DFT results

crystal & space group & system & theory & remark & result \\
\hline
amorphous In-Zn oxide (In:Zn = 5:1) & - & Zn atom (bonded to 4 O; 2.02 Å from the defect) at an O vacancy (charge +2; the missing O was bonded to 2 In and 1 Zn; nearest metals In at 1.9 Å, Zn at 2.0 Å, In at 2.2 Å, In at 3.0 Å and In at 3.2 Å) & DFT (r2SCAN) & such values missed their lab check; a learned potential made the glass; the structure isn't a minimum in HSE06 & C_Q (e²qQ/h) of ⁶⁷Zn -24.9 MHz; asymmetry parameter of the nuclear quadrupole interaction 0.84 \\
thermal ALD of Al3Ti on Al-terminated Al3Ti(110) from Ti(N(CH3)2)4, then AlCl3, then H2 & - & doses: 10 Pa for 2 s then 100 Pa for 10 s then 100 Pa for 10 s, with 5 s purges & a mean-field microkinetic model on rev-vdW-DF2 (worse than guessing on published processes) & this model missed its lab check; the model has no sink for the precursor's carbon, so any that stays limits growth; saturation is unsure, as dense layers rebuild the surface; no growth of Al3Ti, with solid TiC favoured; that may be false, as this functional puts deposition too far uphill; not yet steady & net per-cycle Al growth at 100 °C -0.0057 atoms/nm²; net per-cycle Ti growth at 100 °C 0.00 atoms/nm² \\
monoclinic hafnia & - & strontium-for-hafnium substitution (SrHf), overall spin moment 2 μB when the defect charge is +2, 1 μB when it is +1, metastable arrangement when it is +2 & DFT (r2SCAN) & one charge would lose its carrier to a band; depends on the cell's size & ΔQ (+2/+1) 0.74 amu^½ Å; maximum atomic displacement between charge states +2 and +1 0.03 Å \\
silicon-I & - & carbon–carbon complex (C$_\text{i}$–C$_\text{Si}$), charge -1, spin 1/2, about C2v symmetry, nucleus: Si with 4 Si at 2.34 to 2.36 Å, 5.49 Å from the atom with the most spin, mean of 4 alike & hybrid DFT (HSE06) & the isotropic part lacks core polarization & isotropic part of the ²⁹Si hyperfine tensor -9.75 MHz; b(²⁹Si) (A∥ = a + 2b) -0.91 MHz \\
β-Si3N4 & P63/m & Pt on Si's site, charge -1, spin 1/2, about C1 symmetry, nucleus: Si with 4 N at 1.66 to 1.75 Å, 3.18 Å from the atom with the most spin, mean of 2 alike & PBEsol on HSE06 geometries & - & integrated spin magnetization in the atom's Voronoi volume 0.011 electrons \\
gaseous Ti(SiMe3)(OMe)3 & - & - & PBE0-D3(BJ) & - & d(Ti-Si), centre to ligand 2.571 Å; d(Ti-O), centre to ligand 1.777 Å; IAO atomic charge at the Ti center 1.25 e; QTAIM charge on the central Ti 1.99 e \\
bare W(110) surface relative to amorphous SiO$_2$ with 4.1 OH nm⁻² & - & initial uptake of bis(cyclopentadienyl)dimethylhafnium after the inhibitor aniline (100 Pa; a layer with a one-molecule gap in each cell wherever it stays), precursor partial pressure 10 Pa & transition-state theory on r²SCAN+rVV10 (no better than guessing on published processes) & this method missed its lab check on sticking probabilities; first steps on ideal surfaces, not a film's selectivity; one patch of a glass that a learned potential made; the slab has a lower form; this approach missed its lab check on selectivity; uptake on W(110) is rough & log10 of the W(110)/SiO$_2$ uptake rate ratio at 150 °C 0.0 \\
substrate-free Hf$_{0.5}$Zr$_{0.5}$O$_2$ film with a thickness of 8 cation layers, cut parallel to the (011) plane of the polar Pca21 crystal & - & c as the polar axis, Hf layers alternating with Zr layers, 37 Å² surface cell with 4 H$_2$O added to each side and 1 H⁺ removed from the positive side and placed on the negative side & r²SCAN+rVV10 & not checked against measurements & cation Bader charge averaged over cation layer 7 (layer 1 at the positive polar face) 2.68 e; cation Bader charge averaged over cation layer 8 (layer 1 at the positive polar face) 2.66 e \\